{"compound": "the reaction H2O2* → OOH* + H* on Rh(111) precovered with 1.3 hfac per nm²", "system": "1.57 nm² cell, hfac: hexafluoroacetylacetonate", "method": "harmonic transition-state theory on rev-vdW-DF2", "remark": "this method missed its lab check on clean surfaces' barriers; an adsorbed state may be short-lived; only an estimate, as no saddle converged; may be too fast, as any rise to the separated fragments isn't counted; a reactant or product has no intact minimum", "log10 of the forward rate constant in s⁻¹ (200 °C)": 4.8, "log10 of the forward rate constant in s⁻¹ (300 °C)": 6.0, "log10 of the forward rate constant in s⁻¹ (400 °C)": 6.9}